Calculated properties

PH₃ on hydroxylated wurtzite ZnO (10-10) with 3.0 on-top OH, 3.0 bridging OH and 3.0 co-adsorbed H₂O molecules per nm², 0.75 intact molecules per nm² / r2SCAN+rVV10 (remark: not checked against measurements) / adsorbate binding energy Eb (more negative = stronger binding) -0.34 eV
N₂ adsorbed on F-precovered Mo(110) with 10.7 F atoms per nm², 1.12 nm² surface supercell / r2SCAN+rVV10//rev-vdW-DF2 (remark: the same calculation in rev-vdW-DF2 missed its lab check on clean surfaces; the layer rearranges into a higher form than its reference, and a lower one may exist; the layer has a lower arrangement that the search missed) / adsorption energy ΔE_ads (exothermic negative) -1.22 eV / coverage-induced change in adsorption energy from the clean surface (positive if weaker) 0.58 eV
HF on am-SiO₂ with a surface OH concentration of 4.1×10¹⁴ cm⁻², 0.69 intact molecules per nm² / RPBE-D3//r2SCAN+rVV10 (remark: the same calculation in r2SCAN+rVV10 missed its lab check; one small patch, and a learned potential made the glass; the surface is metastable, as it has a lower form) / adsorbate binding energy Eb (more negative = stronger binding) -0.60 eV
aniline adsorbed on a free monolayer of WSe2, coverage 0.66 per nm², intact / rev-vdW-DF2//r2SCAN+rVV10 (remark: not checked against measurements) / adsorbate binding energy Eb (more negative = stronger binding) -0.56 eV
HBr adsorbed on bare W(110), coverage 0.88 per nm², intact / rev-vdW-DF2 (remark: the same calculation in r2SCAN+rVV10 missed its lab check; at best metastable, as a reacted form is lower in r2SCAN+rVV10) / adsorbate binding energy Eb (more negative = stronger binding) -0.43 eV
CO on the hydroxylated (001) facet of monoclinic-phase HfO₂ bearing 7.6 bridging OH nm⁻², 0.95 intact molecules per nm² / RPBE-D3//r2SCAN+rVV10 (remark: not checked against measurements) / adsorbate binding energy Eb (more negative = stronger binding) -0.24 eV
CH4 adsorbed on bare Al(111), coverage 0.91 per nm², intact / rev-vdW-DF2 (remark: the same calculation in r2SCAN+rVV10 missed its lab check) / adsorbate binding energy Eb (more negative = stronger binding) -0.11 eV
H₂S adsorbate on the Ti-terminated face of bare TiN(111), 1.08 intact molecules per nm² / vdW-DF2 (remark: the same calculation in r2SCAN+rVV10 missed its lab check; at best metastable, as a reacted form is lower in r2SCAN+rVV10) / adsorbate binding energy Eb (more negative = stronger binding) -1.00 eV
XeF₂ adsorbed on silicon (100)-(2×1) with one OH and one H on every dimer, the OH groups lined up on the same side of the row, 0.85 intact molecules per nm² / rev-vdW-DF2//r2SCAN+rVV10 (remark: not checked against measurements; at best metastable, as a reacted form is lower in r2SCAN+rVV10) / adsorbate binding energy Eb (more negative = stronger binding) -0.41 eV
Ru(cymene)(chd) adsorbed on Ru(0001) precovered with 0.6 cymene per nm², 1.59 nm² cell, chd: 1,3-cyclohexadiene, cymene: p-cymene / RPBE//rev-vdW-DF2 (remark: the same calculation in rev-vdW-DF2 missed its lab check on clean surfaces) / adsorption energy ΔE_ads (exothermic negative) 1.58 eV / coverage-induced change in adsorption energy from the clean surface (positive if weaker) 0.55 eV
H₂O adsorbed on germanium (100)-(2×1) with one OH and one H on every dimer, the OH groups lined up on the same side of the row, 0.78 intact molecules per nm² / RPBE-D3//r2SCAN+rVV10 (remark: not checked against measurements) / adsorbate binding energy Eb (more negative = stronger binding) -0.58 eV
SiHF3 adsorbed on Si-terminated NiSi2(111) / RPBE//rev-vdW-DF2 (remark: the same calculation in rev-vdW-DF2 missed its lab check) / adsorption energy ΔE_ads (exothermic negative) 0.08 eV / ΔEf (vs. HF(g), SiH₄(g), H₂(g)) -3.44 eV